Simulation summary

Si/Ti-terminated C54-TiSi2(131) with one Ti atom at 4.6 Å depth replaced by S, a < b < c setting, S relaxes off-site; rev-vdW-DF2 (remark: this method missed its lab check on pure metals); S-for-Ti substitutional energy with μ(S) = E(H2S, gas) − E(H2, gas) and μ(Ti) = E(solid Ti) per atom: 3.32 eV